Calculated properties

According to LDA, the (001) surface plane of Al₄Cu₂Ti₃ in C2/m (20.3 Å thick layer) has an average DOS within approximately ±0.2 eV of the Fermi level of 0.628 states/eV per atom. At the r2SCAN level, a neutral titanium-on-palladium antisite defect (Ti_Pd) in BiGaPd₂Ti₂ in I-42d (relative to the pure elements, supercell of 24 atoms) shows a formation enthalpy of 2.90 eV.